Calculated properties

The etch step (*Ge)3GeF + HF(g) + HF(g) → (*Ge)2GeF2 + *GeH + HF(g) (HF breaking the Ge-Ge back bond, with a second HF as the proton's relay) on Ge(111), with one H on each top Ge atom (1.25 nm² cell) was studied in RPBE//r2SCAN+rVV10 (remark: not checked against measurements), where its co-adsorption energy of both molecules before reaction (negative if bound) equals -0.41 eV, its reaction energy (from the separated reactants to the separated products) equals 0.75 eV, its reaction energy (from the separated reactants to the adsorbed products, before desorption) equals 0.60 eV and its desorption energy of the gaseous product equals 0.15 eV.
Within rev-vdW-DF2//r2SCAN+rVV10, the etch step (*Si)3SiCl + H2O(g) + H2O(g) → (*Si)3Si(OH) + HCl(g) + H2O(g) (H2O replacing Cl, with a second H2O as the proton's relay) on Si(111) covered by 1 ML Cl (one per top Si atom) (1.15 nm² surface cell) (remark: not checked against measurements) is found to have a co-adsorption energy of both molecules before reaction (negative if bound) of -0.43 eV, a reaction energy (from the separated reactants to the separated products) of 0.12 eV, a reaction energy (from the separated reactants to the adsorbed products, before desorption) of -0.50 eV and a desorption energy of both gaseous products of 0.62 eV.
Within r2SCAN+rVV10, the reaction O-Ru(EtCp)* + H2O + H2O → O-Ru(OH)* + EtCpH + H2O (co-reactant's ligand exchange; following O-H* + Ru(EtCp)(dmpd) → O-Ru(EtCp)* + Hdmpd; the grafted Ru is bonded to one O and one OH of the surface; dmpd = 2,4-dimethylpentadienyl) on alpha-cristobalite SiO2 (101) surface, single silanol coverage 4.9 /nm² (1.63 nm² surface cell) (remark: not checked against measurements) is found to have a co-adsorption energy of both molecules before reaction (negative if bound) of -1.70 eV.
The etch step (*N)SiF3 + HF(g) + NH3(g) → *NH + NH3(g) + SiF4(g) (HF breaking the last Si-N back bond, with NH3 as the proton's relay; once the site has reacted with 2 HF; the site also has a dative bond to *NH2) on NH2/NH-terminated a-Si3N4 (4.3 NH2 nm⁻², 4.3 NH nm⁻²) (initial d(Si–F) = 1.61, 1.61 and 1.63 Å, d(Si–N) = 1.73 and 2.15 Å at the reacting Si, 1.73 Å bond cleaved, 1.16 nm² supercell) was studied in r2SCAN+rVV10 (remark: not checked against measurements; one patch of a glass that a learned potential made; one site of one small amorphous model; the surface is metastable, as it has a lower form), where its co-adsorption energy of both molecules before reaction (negative if bound) equals -1.39 eV.